First-principles data

| formula | system | functional | remark | result |
|---|---|---|---|---|
| amorphous In-Ga-Zn-O (In:Ga:Zn = 1:2:1) | O atom (bonded to 1 In and 2 Ga; 2.92 Å from the defect) at an O vacancy (charge 0; the missing O was bonded to 1 In, 2 Ga and 1 Zn; nearest metals Ga at 1.6 Å, In at 1.6 Å, Zn at 1.9 Å, Ga at 3.2 Å and Ga at 3.2 Å) | r2SCAN meta-GGA | not checked against measurements; a learned potential made the glass; includes a lasting rearrangement of the glass; with the core hole its sign may differ | O 1s binding energy shift without final-state effects, relative to the O average in the defect-free film -0.27 eV; initial-state chemical shift of the O 1s XPS binding energy from the same atom's defect-free value -0.45 eV |
| a-InGaZnO4 model prepared by cooling at 270 K/ps | O atom (bonded to 1 In, 1 Ga and 1 Zn; 3.15 Å from the defect) at an O vacancy (charge 0; the missing O was bonded to 2 In and 2 Zn; nearest metals In at 1.4 Å, Zn at 2.0 Å, Zn at 2.0 Å, Zn at 3.3 Å and Ga at 3.3 Å) | r2SCAN meta-GGA | not checked against measurements; a learned potential made the glass; the structure isn't a minimum in HSE06; includes a lasting rearrangement of the glass; with the core hole its sign may differ | O 1s binding energy shift without final-state effects, relative to the O average in the defect-free film 0.01 eV; initial-state chemical shift of the O 1s XPS binding energy from the same atom's defect-free value 0.10 eV |
| amorphous In-Ga-Zn-O (In:Ga:Zn = 4:2:3) | O atom (bonded to 3 In and 1 Zn; 3.63 Å from the defect) at an O vacancy holding one H (charge -1; as H on metal; the missing O was bonded to 2 In and 2 Ga; nearest metals In at 1.5 Å, Zn at 1.7 Å, In at 2.3 Å, Ga at 2.8 Å and Ga at 3.7 Å) | r2SCAN meta-GGA | not checked against measurements; a learned potential made the glass; metals trap two of the electrons, and in HSE06 such forms are almost never as stable as charge +1; without the cell's charged background, about 0.2 eV higher per unit of positive charge; with the core hole its sign may differ | O 1s binding energy shift without final-state effects, relative to the O average in the defect-free film -0.09 eV; initial-state chemical shift of the O 1s XPS binding energy from the same atom's defect-free value -0.01 eV |
| amorphous In-Zn oxide (In:Zn = 1:3) | O atom (bonded to 1 In and 3 Zn; 3.27 Å from the defect) at an O vacancy (charge 0; the missing O was bonded to 2 In and 2 Zn; nearest metals Zn at 1.6 Å, In at 2.0 Å, Zn at 2.2 Å, In at 2.6 Å and Zn at 2.7 Å) | r2SCAN meta-GGA | not checked against measurements; a learned potential made the glass; it may ionize in a larger cell; with the core hole its sign may differ | O 1s binding energy shift without final-state effects, relative to the O average in the defect-free film -0.16 eV; initial-state chemical shift of the O 1s XPS binding energy from the same atom's defect-free value -0.08 eV |
| amorphous In-Ga-Zn-O (In:Ga:Zn = 3:1:2) | O atom (neighbours Zn at 2.00 Å (which has 4 O), In at 2.15 Å (5 O), In at 2.19 Å (5 O), In at 2.20 Å (6 O)), defect-free, quenched sample 2 | r2SCAN meta-GGA | not checked against measurements; a learned potential made the glass | O 1s binding energy shift without final-state effects, relative to the O average in the defect-free film 0.50 eV |
| amorphous In-Ga-Zn oxide (In:Ga:Zn = 1:4:1) | O atom (bonded to 2 Ga and 1 Zn; 2.72 Å from the defect) at interstitial H (charge -1; as H on metal; nearest metals Ga at 1.5 Å, Zn at 1.7 Å, Ga at 2.9 Å, Ga at 3.3 Å and Ga at 3.4 Å) | r2SCAN meta-GGA | not checked against measurements; a learned potential made the glass; usually not the lowest form at this charge; without the cell's charged background, about 0.2 eV higher per unit of positive charge; with the core hole its sign may differ | O 1s binding energy shift without final-state effects, relative to the O average in the defect-free film -0.21 eV; initial-state chemical shift of the O 1s XPS binding energy from the same atom's defect-free value -0.32 eV |
| amorphous In-Ga-Zn-O (In:Ga:Zn = 4:1:1) | O atom (bonded to 3 In; 3.06 Å from the defect) at an O vacancy (charge 0; the missing O was bonded to 1 In, 1 Ga and 2 Zn; nearest metals Ga at 1.6 Å, In at 1.7 Å, Zn at 2.4 Å, Zn at 2.5 Å and Zn at 3.5 Å) | r2SCAN meta-GGA | not checked against measurements; a learned potential made the glass; with the core hole its sign may differ | O 1s binding energy shift without final-state effects, relative to the O average in the defect-free film -0.24 eV; initial-state chemical shift of the O 1s XPS binding energy from the same atom's defect-free value 0.15 eV |
| amorphous In-Ga-Zn oxide (In:Ga:Zn = 2:1:3) | O atom (bonded to 1 Ga and 2 Zn; 3.12 Å from the defect) at an O vacancy (charge 0; the missing O was bonded to 2 In, 1 Ga and 1 Zn; nearest metals In at 1.9 Å, In at 2.2 Å, Ga at 2.4 Å, Zn at 3.0 Å and Zn at 3.4 Å) | r2SCAN meta-GGA | not checked against measurements; a learned potential made the glass; includes a lasting rearrangement of the glass; with the core hole its sign may differ | O 1s binding energy shift without final-state effects, relative to the O average in the defect-free film 0.10 eV; initial-state chemical shift of the O 1s XPS binding energy from the same atom's defect-free value -0.08 eV |
| amorphous In-Ga-Zn-O (In:Ga:Zn = 10:1:1) | O atom (bonded to 3 In and 1 Zn; 2.59 Å from the defect) at interstitial H (charge -1; as H on metal; nearest metals In at 2.0 Å, In at 2.0 Å, In at 2.5 Å, In at 3.0 Å and Zn at 3.1 Å) | r2SCAN meta-GGA | not checked against measurements; a learned potential made the glass; usually not the lowest form at this charge; without the cell's charged background, about 0.2 eV higher per unit of positive charge; with the core hole its sign may differ | O 1s binding energy shift without final-state effects, relative to the O average in the defect-free film 0.08 eV; initial-state chemical shift of the O 1s XPS binding energy from the same atom's defect-free value -0.28 eV |
| amorphous In-Ga-Zn-O (In:Ga:Zn = 5:1:3) | O atom (bonded to 1 In, 1 Ga and 2 Zn; 3.65 Å from the defect) at an O vacancy (charge +2; the missing O was bonded to 2 In and 2 Zn; nearest metals In at 2.4 Å, Zn at 2.5 Å, Zn at 2.5 Å, In at 2.7 Å and Zn at 3.0 Å) | r2SCAN meta-GGA | not checked against measurements; a learned potential made the glass; without the cell's charged background, about 0.2 eV higher per unit of positive charge; with the core hole its sign may differ | O 1s binding energy shift without final-state effects, relative to the O average in the defect-free film 0.62 eV; initial-state chemical shift of the O 1s XPS binding energy from the same atom's defect-free value 0.12 eV |
| amorphous In-Ga-O with In:Ga = 2:1 | O atom (bonded to 3 In and 1 Ga; to 4 In and 1 Ga without the defect; 2.87 Å from the defect) at an O vacancy holding two H (charge +2; as one H on metal and a hydroxyl; the missing O was bonded to 4 In; nearest metals In at 2.1 Å, In at 2.2 Å, In at 2.3 Å, In at 2.6 Å and In at 3.6 Å) | r2SCAN meta-GGA | not checked against measurements; a learned potential made the glass; without the cell's charged background, about 0.2 eV higher per unit of positive charge; with the core hole its sign may differ | O 1s binding energy shift without final-state effects, relative to the O average in the defect-free film 0.03 eV; initial-state chemical shift of the O 1s XPS binding energy from the same atom's defect-free value 0.06 eV |
| amorphous In-Zn-O with In:Zn = 1:1 | O atom (bonded to 4 Zn; 3.66 Å from the defect) at interstitial H (charge -1; as a hydroxyl; nearest metals Zn at 2.4 Å, Zn at 2.6 Å, Zn at 2.7 Å, Zn at 2.7 Å and Zn at 2.9 Å) | r2SCAN meta-GGA | not checked against measurements; a learned potential made the glass; it may ionize in a larger cell; metals trap two of the electrons, and in HSE06 such forms are almost never as stable as charge +1; includes a lasting rearrangement of the glass; without the cell's charged background, about 0.2 eV higher per unit of positive charge; with the core hole its sign may differ | O 1s binding energy shift without final-state effects, relative to the O average in the defect-free film 0.06 eV; initial-state chemical shift of the O 1s XPS binding energy from the same atom's defect-free value 0.13 eV |
| amorphous In-Zn-O with In:Zn = 1:5 | O atom (bonded to 4 Zn; 3.15 Å from the defect) at interstitial H (charge +1; as a hydroxyl; nearest metals Zn at 2.4 Å, Zn at 2.4 Å, Zn at 2.4 Å, Zn at 2.5 Å and Zn at 2.5 Å) | r2SCAN meta-GGA | not checked against measurements; a learned potential made the glass; without the cell's charged background, about 0.2 eV higher per unit of positive charge; with the core hole its sign may differ | O 1s binding energy shift without final-state effects, relative to the O average in the defect-free film 0.22 eV; initial-state chemical shift of the O 1s XPS binding energy from the same atom's defect-free value -0.03 eV |
| amorphous In-Ga-Zn-O (In:Ga:Zn = 1:1:4) | O atom (bonded to 1 In, 1 Ga and 2 Zn; 3.47 Å from the defect) at an O vacancy holding one H (charge -1; as H on metal; the missing O was bonded to 4 Zn; nearest metals Zn at 1.5 Å, Zn at 1.7 Å, In at 2.1 Å, Zn at 2.7 Å and Zn at 3.3 Å) | r2SCAN meta-GGA | not checked against measurements; a learned potential made the glass; it may ionize in a larger cell; metals trap two of the electrons, and in HSE06 such forms are almost never as stable as charge +1; without the cell's charged background, about 0.2 eV higher per unit of positive charge; with the core hole its sign may differ | O 1s binding energy shift without final-state effects, relative to the O average in the defect-free film 0.05 eV; initial-state chemical shift of the O 1s XPS binding energy from the same atom's defect-free value -0.06 eV |
| In2O3 in the amorphous state | O atom (bonded to 3 In; 3.04 Å from the defect) at interstitial H (charge -1; as a hydroxyl; nearest metals In at 2.6 Å, In at 2.7 Å, In at 3.0 Å, In at 3.2 Å and In at 3.2 Å) | r2SCAN meta-GGA | not checked against measurements; a learned potential made the glass; it may ionize in a larger cell; metals trap two of the electrons, and in HSE06 such forms are almost never as stable as charge +1; includes a lasting rearrangement of the glass; without the cell's charged background, about 0.2 eV higher per unit of positive charge; with the core hole its sign may differ | O 1s binding energy shift without final-state effects, relative to the O average in the defect-free film 0.20 eV; initial-state chemical shift of the O 1s XPS binding energy from the same atom's defect-free value 0.29 eV |
| amorphous In-Ga-Zn oxide (In:Ga:Zn = 2:1:2) | O atom (bonded to 1 In, 1 Ga and 2 Zn; 3.39 Å from the defect) at an O vacancy holding two H (charge +2; as one H on metal and a hydroxyl; the missing O was bonded to 2 In, 1 Ga and 1 Zn; nearest metals Zn at 1.9 Å, In at 2.2 Å, Ga at 2.4 Å, In at 2.6 Å and Zn at 3.2 Å) | r2SCAN meta-GGA | not checked against measurements; a learned potential made the glass; without the cell's charged background, about 0.2 eV higher per unit of positive charge; with the core hole its sign may differ | O 1s binding energy shift without final-state effects, relative to the O average in the defect-free film 0.23 eV; initial-state chemical shift of the O 1s XPS binding energy from the same atom's defect-free value 0.17 eV |